We ran r²SCAN on the (21-30) Ni2Ta9S6 surface (P-62m, No. 189) (S-terminated, with Ta, S, S (out of Ta2S), Ta, half a layer of Ta, Ta (out of TaS), S, Ni and Ta beneath) and found that its work function is 4.50 eV.
We ran r²SCAN on the (0001) PuS surface (R-3m, No. 166) (Pu-terminated, with S beneath) and found that its work function is 3.25 eV.
When the (100) Co5B16 surface (Pmma, No. 51) (terminated by half a layer of B, with B beneath) is calculated with r²SCAN, the work function is 5.37 eV.
When the (110) T2-Mo5SiB2 surface (B-terminated, with Mo4B2 beneath) is calculated with r²SCAN, the work function is 4.76 eV.
When the (110) AuBe12 surface (I4/mmm, No. 139) (terminated by 2 Be, with 2 Be and AuBe2 beneath) is calculated with r²SCAN, the work function is 4.64 eV.
When the (021) WAl4 surface (Cm, No. 8) (Al-terminated, with Al and WAl2 beneath) is calculated with r²SCAN, the work function is 4.36 eV.
We ran r²SCAN on the (0001) LaAl2Ge2 surface (P-3m1, No. 164) (Al-terminated, with Ge beneath) and found that its work function is 4.26 eV.
When the (101) V7Ge surface (I4/mmm, No. 139) (terminated by half a layer of Ge, with V beneath) is calculated with r²SCAN, the work function is 4.36 eV.
When the (100) surface of Ba4Si23 (Pm-3n) (ending in Ba3Si6 over 2 Si) is calculated with r²SCAN, the work function is 2.89 eV.
We ran r²SCAN on the (10-10) Zr3AlC2 MAX phase surface (ZrAl-terminated, with ZrC beneath) and found that its work function is 3.84 eV.
When the (010) Y3MnB7 surface (Cmcm, No. 63) (terminated by 2 B, with 2 Y beneath) is calculated with r²SCAN, the work function is 3.62 eV.
When the (011) Sr4Cu3Mn2O4S4 surface (Ibam, No. 72) (Mn-terminated, with S beneath) is calculated with r²SCAN, the work function is 3.67 eV.